r²SCAN+rVV10 run on amorphous SiO2 with 4.1 OH per nm², reaction Ru(chd)(CO)3 → Ru(chd)(CO)2* + CO (Ru(chd)(CO)3 = tricarbonyl(1,3-cyclohexadiene)ruthenium) at a full inhibitor layer of bis(dimethylamino)dimethylsilane (bound by SiMe2(NMe2)2 + H* → SiC4H12N* + C2H7N; 2.1 per nm²), less one molecule per cell,, 1.45 nm² cell (remark: one patch of a glass that a learned potential made; the reference layer relaxed to a lower form; the slab has a lower form) finished: QTAIM charge of the reacting O atom at the transition state = -1.67 e, QTAIM charge of the reacting Ru atom at the transition state = 0.78 e, QTAIM charge of the reacting C atom at the transition state = 1.19 e